Computed values

With GLLB-SC, we obtain for B$_{12}$GeC$_{2}$ (#8) (remark: doubtful) a hole effective mass (harmonic mean over directions) of 0.821 m0. Calculations on HfZr$_{3}$O$_{8}$ (#115) with PBEsol (remark: doubtful) yield a hole effective mass (harmonic mean over directions) of 1.540 m0. With PBEsol, we obtain for K$_{4}$ZnHgCl$_{8}$ (#6) (remark: doubtful) a hole effective mass (harmonic mean over directions) of 1.315 m0. With LDA, we obtain for Pb$_{4}$Sn$_{2}$Nb$_{2}$O$_{13}$ (#44) a hole effective mass (harmonic mean over directions) of 1.133 m0. With LDA, we obtain for AlTaO$_{4}$ (#36) (-1.5% uniaxial strain along [001]) (remark: doubtful) a hole effective mass (harmonic mean over directions) of 1.241 m0. Calculations on Al$_{2}$Ge$_{4}$O$_{11}$ (#2) (-0.5% uniaxial strain along [010]) with rev-vdW-DF2 yield a hole effective mass (harmonic mean over directions) of 3.195 m0, a strain energy per atom of 0.142 meV atom⁻¹ and a tension-positive uniaxial stress of -0.479 GPa. Calculations on barium monoferrite (BaFe$_{2}$S$_{4}$) (+2.4% biaxial strain in the (001) plane, other dimensions held) with PBE yield a hole effective mass (harmonic mean over directions) of 1.999 m0, a highest spin magnetic moment among all atomic sites of 2.646 μB, a strain energy per atom of 4.812 meV atom⁻¹ and a mean in-plane normal stress in the tension-positive convention of 1.515 GPa. Calculations on Mg$_{2}$Pb$_{3}$Se$_{5}$ (#139) with PBE yield a hole effective mass (harmonic mean over directions) of 0.220 m0. Calculations on hexagonal Ge$_{2}$Sb$_{2}$Te$_{5}$ with r²SCAN (remark: doubtful: the gap is so narrow that the bands may be inverted) yield a hole effective mass (harmonic mean over directions) of 0.029 m0. Calculations on LaScNb$_{2}$O$_{8}$ (#82) (+3% uniaxial strain along [001]) with PBEsol (remark: doubtful) yield a hole effective mass (harmonic mean over directions) of 1.682 m0. With PBE, we obtain for tetragonal sodium gallium telluride (NaGaTe2) (No. 140) (constrained to the NaInTe2 lattice) (remark: doubtful: the gap is so narrow that the bands may be inverted) a hole effective mass (harmonic mean over directions) of 0.492 m0. With rev-vdW-DF2, we obtain for WMo$_{3}$Se$_{2}$Te$_{6}$ (#156) (+1.5% biaxial strain in the (0001) plane) a hole effective mass (harmonic mean over directions) of 1.398 m0, a strain energy per atom of 5.217 meV atom⁻¹ and a mean in-plane normal stress in the tension-positive convention of 2.338 GPa. With r2SCAN+rVV10, we obtain for cubic PbHfO$_{3}$ (#221) a hole effective mass (harmonic mean over directions) of 0.499 m0. With PBE+D4, we obtain for InGa$_{2}$AlSe$_{4}$ (#156) (+1% biaxial strain in the (0001) plane) a hole effective mass (harmonic mean over directions) of 0.231 m0. With PBE, we obtain for lead-tin yellow type I (Pb$_{2}$SnO$_{4}$) (#135) (remark: doubtful) a hole effective mass (harmonic mean over directions) of 1.432 m0. Calculations on W$_{3}$MoO$_{12}$ (#107) (-0.8% uniaxial strain along [001]) with rev-vdW-DF2 (remark: doubtful) yield a hole effective mass (harmonic mean over directions) of 1.608 m0.